Simulation summary

Crystal  Symmetry  Case  Functional  E_form [eV]
hexagonal MoTiW2Te8  P-6m2, No. 187  Mo_Te⁰ defect (site 2 of 4), pure-element reservoirs, 36-atom supercell  r2SCAN+rVV10  3.8